Compound & Symmetry & Case & Theory & Remark & Result \\
\hline
orthorhombic Zn₂Cd₃SSe₄ & Imm2, #44 & +0.75% equibiaxial strain in (001) & HSE06 & without LO-TO splitting & highest optical phonon frequency at Γ 281 1/cm \\
tetragonal KLi₂PS₄ & I4̄2m, #121 & - & r²SCAN & - & wavenumber of the lowest-lying optical phonon at the Brillouin zone centre (negative if imaginary) 87.61 1/cm; mean clamped-ion dielectric constant 3.838; static refractive index n(0) averaged over directions 1.959; linear birefringence (e-ray index minus o-ray index) 0.003 \\
orthorhombic LaYSn₂ & Amm2, #38 & - & HSE06 & - & calculated band gap 0.00 eV \\
Ca2CdSbBi & Cmc21 & - & PET-OMAD-S+D3(BJ) (machine-learned potential) & - & incompressibility 41 GPa \\
InBN2 & P-4m2 & +1.5% biaxial strain in the (110) plane, other dimensions held & r2SCAN+rVV10 & - & E(ε) − E(0) 7.063 meV per atom; mean in-plane stress σ∥ (positive = tensile) 7.570 GPa \\
orthorhombic CoGe₄ & Ccce, #68 & - & MACE-MPA-0 (machine-learned potential) & doubtful & Hill-averaged shear modulus GH 53.26 GPa; Young's modulus E in the Hill approximation 135.6 GPa; ω_max(Γ) of the simulation cell 240.5 1/cm; Hill-averaged Poisson ratio 0.273; longitudinal sound speed in the polycrystalline material 4.986 km/s; isotropic aggregate VS 2.787 km/s \\
orthorhombic InAl₅Sb₆ & C222, #21 & - & LDA & - & atomic volume 29.2 Å³ per atom \\
orthorhombic InAlGa₂P₄ & Amm2, #38 & - & r²SCAN & - & ΔEf -0.52 eV atom⁻¹ \\
Cs6OTe2 & P-3m1 & - & PBEsol & - & wavenumber of the lowest-lying optical phonon at the Brillouin zone centre (negative if imaginary) 18.76 1/cm; mean clamped-ion dielectric constant 4.646; static refractive index n(0) averaged over directions 2.155; linear birefringence (e-ray index minus o-ray index) 0.007 \\
tetragonal Co₈B₃C & P422, #89 & - & PBEsol & - & wavenumber of the lowest-lying optical phonon at the Brillouin zone centre (negative if imaginary) -247.9 1/cm \\
tetragonal MoW₇ & P4/mmm, #123 & - & PBEsol & - & resistivity ρ at 300 K 5.8 uOhm cm \\
Mg6S2Te3Se & Cm & - & EV93 & - & electron effective mass m* 0.28 m₀ \\
ZrRu2Sb & P4/mmm & - & PBEsol & - & resistivity ρ at 300 K 50.0 uOhm cm \\
tetragonal IrPt & P4/nmm, #129 & at the lattice parameters of FePt & r²SCAN & doubtful: it relaxed to a cell whose proportions differ from the given one's by over 8%; without LO-TO splitting & highest optical phonon frequency at Γ 224 1/cm \\
rhombohedral Cd₅SeTe₄ & R3m, #160 & - & PBEsol & - & incompressibility 43 GPa \\
rhombohedral PbMnF₆ & R3̄m, #166 & - & r²SCAN & doubtful & directionally averaged hole effective mass (harmonic mean) 3.224 m₀ \\
α-cristobalite GeO2 & P41212 & +3% biaxial strain in the (110) plane, other dimensions held & r2SCAN+D3(BJ)-ATM & - & E(ε) − E(0) 4.101 meV per atom; mean in-plane stress σ∥ (positive = tensile) 1.453 GPa \\
Ba2LaTaO6 & R-3 & - & MACE-MPA-0+D3(BJ) (machine-learned potential) & - & wavenumber of the lowest-lying optical phonon at the Brillouin zone centre (negative if imaginary) 27.75 1/cm \\
tetragonal Fr₂AsOF₅ & I4mm, #107 & - & PET-MAD-S 1.6 (machine-learned potential) & - & second-order elastic constant C44 5.05 GPa; Hill-averaged Poisson ratio 0.355; longitudinal sound speed in the polycrystalline material 2.433 km/s; isotropic aggregate VS 1.153 km/s; θD from elastic constants 139.8 K \\
PdCoSi2 & P21 & - & MACE-MPA-0 (machine-learned potential) & - & ΔEf -0.45 eV atom⁻¹ \\
3R-niobium diselenide & - & -1% equibiaxial strain in (0001) & rVV10 & without LO-TO splitting & highest optical phonon frequency at Γ 270 1/cm \\
tetragonal AuAlSiSe₄ & I4̄, #82 & - & HSE12 & - & calculated direct band gap 2.914 eV; directionally averaged hole effective mass (harmonic mean) 0.913 m₀; Hill-averaged shear modulus GH 23.92 GPa; Young's modulus E in the Hill approximation 60.11 GPa; second-order elastic constant C11 60.86 GPa; second-order elastic constant C12 26.53 GPa \\
tetragonal CoNi₅ & P4/mmm, #123 & +1.6% strain applied along the [110] axis & mBEEF & - & electronic DOS in a window of about ±0.2 eV centered on the Fermi energy 1.008 states/eV per atom; electron spin polarization in an energy window around EF -73.96 %; maximum local spin moment 1.955 μB \\
monoclinic IrSnSe₄ & C2/m, #12 & - & vdW-DF-cx & - & electronic DOS in a window of about ±0.2 eV centered on the Fermi energy 0.629 states/eV per atom \\
rhombohedral Sc₂SiS & R3̄m, #166 & - & r²SCAN & without LO-TO splitting & highest optical phonon frequency at Γ 376 1/cm \\
tetragonal Ba₂LaNbO₆ & I4/m, #87 & -1.6% strain applied along the [100] axis & PBEsol & without LO-TO splitting & highest optical phonon frequency at Γ 761 1/cm \\
B2NP & R3m & +1.5% biaxial strain in the (0001) plane, other dimensions held & r²SCAN & - & E(ε) − E(0) 6.620 meV per atom; mean in-plane stress σ∥ (positive = tensile) 7.821 GPa \\
SnGe & Pmna & - & r²SCAN & - & longest Sn–X distance (X = first-shell neighbor) 2.823 Å \\
tetragonal Ag₂Ni₂AsP & P4mm, #99 & - & HSE06 & doubtful: it includes the strain energy of another functional's geometry & ΔEf -0.09 eV atom⁻¹ \\
SnPtO4 & Fdd2 & - & PET-OMAD-S (machine-learned potential) & - & atomic volume 11.4 Å³ per atom \\
monoclinic Mg₂OS & Cm, #8 & - & r2SCAN+D3(BJ)-ATM & - & atomic volume 15.9 Å³ per atom \\
tetragonal Zr₅Ga & P4/mmm, #123 & - & LDA & - & electronic DOS in a window of about ±0.2 eV centered on the Fermi energy 1.055 states/eV per atom \\